scheelite-type CrO4Sr, Tm-on-Sr substitution (TmSr) by r2SCAN with HSE06 band edges (remark: further charges may be stable; 4f levels left out) → (+/0) donor level above the valence band 2.85 eV, (+/0) donor level below the conduction band 1.00 eV
C17H16N2 (space group P-1), H vacancy, site 2i at 0.44 0.54 0.37 by r2SCAN+rVV10 with HSE06 band edges → (+/0) donor level above the valence band 1.06 eV, (+/0) donor level below the conduction band 2.52 eV
Mg3As2 (space group Ia-3), O on As's site, site 24d at 0.27 0 0.25 by r2SCAN with HSE06 band edges → (+/0) donor level above the valence band 1.59 eV, (+/0) donor level below the conduction band 0.46 eV, (0/−) acceptor level above the valence band 1.81 eV, (0/−) acceptor level below the conduction band 0.24 eV
P8Sr5 (space group No. 12), O-on-P substitution (OP), site 4i at 0.29 0 0.74 by hybrid DFT (HSE06) → (+/−) transition level above the valence band 1.35 eV, (+/−) transition level below the conduction band 0.52 eV
zinc-blende GeSi, P–vacancy complex (PSi–VSi), an ordered alloy by DFT (r2SCAN) (remark: P_Si–v_Si(-1) can rearrange into a lower defect; P_Si–v_Si(-2) can rearrange into a lower defect; P_Si–v_Si can rearrange into a lower defect) → (−/2−) double acceptor level above the valence band 0.64 eV
pre-perovskite O3PbTi (space group No. 87), Tl-on-Pb substitution (TlPb) by hybrid DFT (HSE06) → (+/−) transition level above the valence band 1.18 eV, (+/−) transition level below the conduction band 2.34 eV
luzonite-type In3GaAs4 (space group P-43m), O on As's site by r2SCAN+rVV10 with HSE06 band edges → (+/0) donor level above the valence band 0.58 eV, (+/0) donor level below the conduction band 0.00 eV
C (space group Fd-3m), Se on C's site by hybrid DFT (HSE06) → (2+/+) double donor level above the valence band 2.90 eV, (2+/+) double donor level below the conduction band 2.40 eV, (+/0) donor level above the valence band 3.90 eV, (+/0) donor level below the conduction band 1.40 eV, (0/−) acceptor level above the valence band 5.16 eV, (0/−) acceptor level below the conduction band 0.14 eV
MgCdO2 (space group Cm), N on O's site, site 2a at 0.31 0 0.46 by r2SCAN with HSE06 band edges → (+/0) donor level above the valence band 0.84 eV, (+/0) donor level below the conduction band 1.58 eV, (0/−) acceptor level above the valence band 2.11 eV, (0/−) acceptor level below the conduction band 0.31 eV
Ruddlesden-Popper Al2La2O7Sr, Y-on-Sr substitution (YSr) by hybrid DFT (HSE06) (remark: further charges may be stable) → (+/0) donor level above the valence band 4.35 eV, (+/0) donor level below the conduction band 0.02 eV
InO6Y3 (space group No. 148), Mg-on-In substitution (MgIn), site 3a at 0 0 0 by r2SCAN with HSE06 band edges → (0/−) acceptor level above the valence band 1.07 eV, (0/−) acceptor level below the conduction band 4.13 eV
O4SiTi (space group No. 216), H interstitial (H_i) by hybrid DFT (HSE06) → (+/0) donor level above the valence band 3.85 eV, (+/0) donor level below the conduction band 2.01 eV, (0/−) acceptor level above the valence band 5.16 eV, (0/−) acceptor level below the conduction band 0.69 eV
monoclinic O2Zr (space group No. 14), Nb–O complex (Nb_Zr–O_i) by DFT (r2SCAN) (remark: Nb_Zr–O_i(-3) is lower with its parts further apart; the host may rearrange around Nb_Zr–O_i(-3)) → (2−/3−) triple acceptor level above the valence band 3.85 eV
Li4P2Sr (space group No. 166), P interstitial (P_i) by r2SCAN with HSE06 band edges (remark: further charges may be stable) → (3+/2+) triple donor level above the valence band 0.25 eV, (3+/2+) triple donor level below the conduction band 1.41 eV, (2+/0) transition level above the valence band 0.32 eV, (2+/0) transition level below the conduction band 1.33 eV, (0/−) acceptor level above the valence band 0.54 eV, (0/−) acceptor level below the conduction band 1.11 eV
Er3K4O8Sc (space group No. 166), K vacancy (VK), site 3a at 0 0 0 by r2SCAN with HSE06 band edges (remark: further charges may be stable; 4f levels left out) → (0/−) acceptor level above the valence band 0.93 eV, (0/−) acceptor level below the conduction band 4.57 eV
Mg8B5N10I (space group Imma), interstitial H by r2SCAN with HSE06 band edges → (+/−) transition level above the valence band 2.83 eV, (+/−) transition level below the conduction band 1.10 eV